{"compound": "Ca2AgZn2", "space_group": "Immm", "method": "PBEsol", "compression modulus [GPa]": 48}
{"compound": "rhombohedral SrPb₃S₄ (strontium lead sulfide)", "space_group": "R-3m, no. 166", "method": "r²SCAN", "volume per atom [Å³/atom]": 27}